Calculated properties

formula, symmetry, system, method, remark, result
MgSb2O4, P4_2/mbc, "magnesium vacancy defect (Vac(Mg)), at the chemical potential limit most favorable to the defect", r2SCAN with HSE06 band edges, further charges may be stable, formation energy at the VBM for charge state +2 5.33 eV; formation energy at the VBM for charge state -1 5.09 eV; formation energy at the VBM for charge state -2 6.38 eV
tritantalum pentanitride, Cmcm, "substitutional fluorine impurity at the nitrogen site (F(N)), 8f site at (0, 0.05, 0.12), in equilibrium with the host's decomposition products", r2SCAN with HSE06 band edges, further charges may be stable, formation energy at the VBM for charge state +2 -3.42 eV; formation energy at the VBM for charge state +1 -1.20 eV; formation energy at the VBM for charge state 0 1.04 eV